{"formula": "the reaction Ru(EtCp)(dmpd)* → Ru(CH3C(CH)CHC(CH2)CH3)(EtCp)* + H* on Ru(0001)", "case": "dmpd: 2,4-dimethylpentadienyl", "xc": "r2SCAN+rVV10//rev-vdW-DF2", "remark": "the same calculation in rev-vdW-DF2 missed its lab check; an adsorbed state has a lower form, perhaps behind a barrier", "activation barrier relative to the adsorbed reactant [eV]": 0.36}
{"formula": "single tungsten adatom on suspended monolayer MoTe2 (1H polytype) without defects", "case": "at the transition state for passing through", "xc": "r2SCAN+rVV10", "distortion energy of the sheet [eV]": 1.75}
{"formula": "MoSi2", "sg": "I4/mmm", "case": "cleavage on the (110) plane, C11b structure, cut between atomic planes 2.26 Å apart, with Mo and Si outermost on both sides", "xc": "PBEsol on rescaled r2SCAN geometries", "remark": "not checked against measurements", "work of cleavage into two relaxed (1×1) surfaces [J/m²]": 4.88, "rigid decohesion energy (sum over both surfaces, no relaxation) [J/m²]": 5.03, "maximum traction under rigid separation (estimated at the r2SCAN peak-traction opening) [GPa]": 37.4}
{"formula": "amorphous oxide with a metal composition of In:Ga:Zn = 5:1:3", "case": "O atom (bonded to 2 In and 2 Zn; 3.40 Å from the defect) at interstitial H (charge +1; as a hydroxyl; nearest metals Zn at 2.2 Å, Ga at 2.5 Å, In at 2.7 Å, In at 2.7 Å and In at 2.7 Å)", "xc": "LAK on r2SCAN geometries", "remark": "such values missed their lab check; a learned potential made the glass; the structure isn't a minimum in HSE06; the sign means little, as η is near 1", "¹⁷O quadrupolar coupling constant C_Q [MHz]": 2.00}
{"formula": "gaseous In(NMe2)3", "case": "name: tris(dimethylamido)indium", "xc": "binary-encounter-Bethe (BEB) theory on Hartree-Fock orbitals with an ωB97M-V threshold", "remark": "not checked against measurements", "total ionisation cross section σ_ion for 50 eV electrons [Å²]": 26.0, "total ionisation cross section σ_ion for 70 eV electrons [Å²]": 27.8, "total ionisation cross section σ_ion for 100 eV electrons [Å²]": 27.2, "total ionisation cross section σ_ion for 200 eV electrons [Å²]": 21.9, "total ionisation cross section σ_ion for 500 eV electrons [Å²]": 13.1, "total ionisation cross section σ_ion for 1000 eV electrons [Å²]": 7.97}
{"formula": "COD overlayer on Pt(111)", "case": "1.29 nm² cell, cod: 1,5-cyclooctadiene", "xc": "r2SCAN+rVV10//rev-vdW-DF2", "remark": "not checked against measurements", "adsorption energy per adsorbate averaged over the adlayer, 0.8 per square nanometre, negative if bound [eV]": -2.79, "adsorption energy per adsorbate averaged over the adlayer, 1.6 per square nanometre, negative if bound [eV]": -2.55, "adsorption energy per adsorbate averaged over the adlayer, 2.3 per square nanometre, negative if bound [eV]": -2.39, "adsorption energy per adsorbate averaged over the adlayer, 3.1 per square nanometre, negative if bound [eV]": -2.15}
{"formula": "free-standing HfO2(111) (cubic P-43m parent phase, thickness of 5 cation layers)", "case": "with 2 × (O replaced by NH) on each face per 44 Å² cell", "xc": "LDA on r2SCAN+rVV10 geometries", "remark": "not checked against measurements; the film left that phase as it relaxed, and what it became depends on the search; the bare film was held to its symmetry", "energy per O-to-NH exchange on the clean film by reaction with NH3 and loss of H2O (products minus reactants) [eV]": 0.866}
{"formula": "zircon (ZrSiO4)", "case": "Gd dopant on a Si site", "xc": "DD-RSH-CAM", "d_min(Gd–O), q = +3 [angstrom]": 2.02, "Δr(Gd) from the lattice site, q = +3 [angstrom]": 1.53, "d_min(Gd–O), q = +2 [angstrom]": 2.06, "Δr(Gd) from the lattice site, q = +2 [angstrom]": 1.38, "d_min(Gd–O), q = +1 [angstrom]": 2.04, "Δr(Gd) from the lattice site, q = +1 [angstrom]": 0.67}